First-principles data

amorphous multicomponent oxide with In, Ga and Zn cations in a mole ratio of 1:3:6, O atom (bonded to 4 Zn at 1.93 to 2.06 Å), quenched structure 8, no defects | r²SCAN (remark: such values missed their lab check; a learned potential made the glass) | NQCC C_Q for ¹⁷O 1.93 MHz | asymmetry parameter of the nuclear quadrupole interaction 0.36
amorphous gallium-zinc oxide (2:1 Ga:Zn), O atom (bonded to 3 Ga; 3.86 Å from the defect) at interstitial H (charge -1; as H on metal; nearest metals Ga at 1.6 Å, Ga at 2.7 Å, Zn at 3.0 Å, Zn at 3.0 Å and Ga at 3.1 Å) | r²SCAN (remark: such values missed their lab check; a learned potential made the glass; usually not the lowest form at this charge) | NQCC C_Q for ¹⁷O 4.00 MHz | asymmetry parameter of the nuclear quadrupole interaction 0.49
amorphous Ga-Zn oxide (Ga:Zn = 5:1), O atom (bonded to 2 Ga and 1 Zn; 3.05 Å from the defect) at an O vacancy (charge +2; the missing O was bonded to 2 Ga and 1 Zn; nearest metals Ga at 2.0 Å, Ga at 2.1 Å, Zn at 2.5 Å, Ga at 3.6 Å and Zn at 3.7 Å) | HSE06 on r2SCAN geometries (remark: such values missed their lab check; a learned potential made the glass) | NQCC C_Q for ¹⁷O 5.65 MHz
amorphous multicomponent oxide with In, Ga and Zn cations in a mole ratio of 1:3:2, O atom (neighbours Ga at 1.88 Å (which has 4 O), Zn at 1.97 Å (4 O), In at 2.22 Å (6 O), Ga at 2.26 Å (5 O); 3.1 Å from the defect) at an O vacancy holding two H (charge 0; as two H on metals; the missing O was bonded to 2 Ga and 2 Zn; nearest metals Zn at 1.9 Å, Ga at 2.0 Å, Ga at 2.1 Å, Zn at 2.4 Å and Zn at 3.4 Å) | r²SCAN (remark: such values missed their lab check; a learned potential made the glass) | NQCC C_Q for ¹⁷O -3.32 MHz | asymmetry parameter of the nuclear quadrupole interaction 0.68
amorphous indium-zinc oxide (2:1 In:Zn), O atom (bonded to 2 In and 2 Zn; 2.86 Å from the defect) at an O vacancy holding one H (charge -1; as H on metal; the missing O was bonded to 2 In and 1 Zn; nearest metals In at 1.4 Å, In at 2.0 Å, Zn at 3.1 Å, Zn at 3.2 Å and In at 3.7 Å) | r²SCAN (remark: such values missed their lab check; a learned potential made the glass; metals trap two of the electrons, and in HSE06 such forms are almost never as stable as charge +1; includes a lasting rearrangement of the glass) | NQCC C_Q for ¹⁷O 2.41 MHz | asymmetry parameter of the nuclear quadrupole interaction 0.41
amorphous indium-zinc oxide (1:2 In:Zn), O atom (bonded to 4 Zn; 3.51 Å from the defect) at an O vacancy holding one H (charge +1; as H on metal; the missing O was bonded to 3 Zn; nearest metals Zn at 1.7 Å, Zn at 1.8 Å, Zn at 2.7 Å, Zn at 2.9 Å and Zn at 3.2 Å) | r²SCAN (remark: such values missed their lab check; a learned potential made the glass) | NQCC C_Q for ¹⁷O 2.27 MHz | asymmetry parameter of the nuclear quadrupole interaction 0.82
amorphous Ga2O3, O atom (bonded to 3 Ga; 2.80 Å from the defect) at interstitial H (charge +1; as a hydroxyl; nearest metals Ga at 2.5 Å, Ga at 2.5 Å, Ga at 2.8 Å, Ga at 2.9 Å and Ga at 3.2 Å) | r²SCAN (remark: such values missed their lab check; a learned potential made the glass; includes a lasting rearrangement of the glass) | NQCC C_Q for ¹⁷O -3.89 MHz | asymmetry parameter of the nuclear quadrupole interaction 0.83
amorphous multicomponent oxide with In, Ga and Zn cations in a mole ratio of 3:1:2, O atom (bonded to 1 In, 1 Ga and 1 Zn; 3.14 Å from the defect) at interstitial H (charge -1; as H on metal; nearest metals Zn at 1.6 Å, Zn at 1.8 Å, Zn at 3.0 Å, Zn at 3.6 Å and Ga at 3.7 Å) | LAK on r2SCAN geometries (remark: such values missed their lab check; a learned potential made the glass; usually not the lowest form at this charge; includes a lasting rearrangement of the glass) | NQCC C_Q for ¹⁷O 4.88 MHz
a-InGaZnO4 cooled at a rate of 270 × 10¹² K/s, O atom (bonded to 3 In; 3.74 Å from the defect) at an O vacancy with one H 3.6 Å away (charge -1; as H on metal; the missing O was bonded to 2 In and 1 Ga; the metals nearest to the vacant site are Zn at 1.5 Å, In at 1.9 Å, Zn at 2.1 Å, Zn at 2.6 Å and Ga at 3.0 Å) | r²SCAN (remark: such values missed their lab check; a learned potential made the glass; metals trap two of the electrons, and in HSE06 such forms are almost never as stable as charge +1; includes a lasting rearrangement of the glass) | NQCC C_Q for ¹⁷O 4.97 MHz | asymmetry parameter of the nuclear quadrupole interaction 0.45
amorphous In-Ga-Zn oxide (In:Ga:Zn = 1:2:1), O atom (bonded to 1 In and 2 Ga; to 2 Ga and 1 Zn without the defect; 3.03 Å from the defect) at interstitial H (charge +1; as a hydroxyl; nearest metals Ga at 2.5 Å, Zn at 2.5 Å, Zn at 2.6 Å, In at 2.8 Å and Ga at 3.0 Å) | HSE06 on r2SCAN geometries (remark: such values missed their lab check; a learned potential made the glass) | NQCC C_Q for ¹⁷O 6.09 MHz
amorphous gallium-zinc oxide (1:1 Ga:Zn), O atom (bonded to 2 Ga and 1 Zn; 3.37 Å from the defect) at an O vacancy holding two H (charge 0; as two H on metals; the missing O was bonded to 2 Ga and 1 Zn; nearest metals Ga at 1.8 Å, Zn at 2.0 Å, Zn at 3.0 Å, Zn at 3.1 Å and Ga at 3.2 Å) | LAK on r2SCAN geometries (remark: such values missed their lab check; a learned potential made the glass; includes a lasting rearrangement of the glass; the sign means little, as η is near 1) | NQCC C_Q for ¹⁷O 3.72 MHz
amorphous In-Ga-Zn oxide (In:Ga:Zn = 3:2:1), O atom (bonded to 3 In and 1 Zn at 2.04 to 2.22 Å), defect-free, quenched sample 7 | HSE06 on r2SCAN geometries (remark: such values missed their lab check; a learned potential made the glass) | NQCC C_Q for ¹⁷O 3.68 MHz
amorphous multicomponent oxide with In, Ga and Zn cations in a mole ratio of 2:3:1, O atom (bonded to 2 Ga and 1 Zn at 1.87 to 2.00 Å), quenched structure 8, no defects | HSE06 on r2SCAN geometries (remark: such values missed their lab check; a learned potential made the glass) | NQCC C_Q for ¹⁷O 6.10 MHz
amorphous indium-zinc oxide (5:1 In:Zn), O atom (bonded to 3 In and 1 Zn at 2.01 to 2.24 Å), quenched structure 5, no defects | HSE06 on r2SCAN geometries (remark: such values missed their lab check; a learned potential made the glass) | NQCC C_Q for ¹⁷O 3.19 MHz
amorphous multicomponent oxide with In, Ga and Zn cations in a mole ratio of 2:1:3, O atom (bonded to 1 In and 2 Zn; 3.09 Å from the defect) at interstitial H (charge -1; as H on metal; nearest metals In at 1.8 Å, Ga at 1.9 Å, Zn at 2.5 Å, Zn at 3.2 Å and In at 3.3 Å) | r²SCAN (remark: such values missed their lab check; a learned potential made the glass; usually not the lowest form at this charge; includes a lasting rearrangement of the glass) | NQCC C_Q for ¹⁷O 5.27 MHz | asymmetry parameter of the nuclear quadrupole interaction 0.47
amorphous multicomponent oxide with In, Ga and Zn cations in a mole ratio of 2:1:2, O atom (bonded to 2 In and 2 Zn; 3.01 Å from the defect) at an O vacancy (charge +2; the missing O was bonded to 1 In, 1 Ga and 2 Zn; nearest metals Ga at 2.1 Å, Zn at 2.4 Å, In at 2.6 Å, Zn at 2.8 Å and In at 3.1 Å) | HSE06 on r2SCAN geometries (remark: such values missed their lab check; a learned potential made the glass; includes a lasting rearrangement of the glass) | NQCC C_Q for ¹⁷O 2.21 MHz